Computed values

[RPBE ΔSCF on r2SCAN+rVV10 geometries] clean Ir(111) surface, surface Ir atom (bonded to 9 Ir, and to C of the adsorbate; 0.3 Å above the adsorbate-free surface's top heavy atom; one of 2 alike) beside reacted Mo(CO)6 (split into C4MoO4 (on Ir) and 2 × CO (on Ir)), surface concentration Γ = 0.98 nm⁻² (remark: its lab check passed, but had no case like this; other products may be lower): Ir 4f7/2 core-level binding energy relative to EF (calibrated against one experimental peak) = 60.99 eV, Ir 4f7/2 binding energy shift relative to the substrate peak = 0.18 eV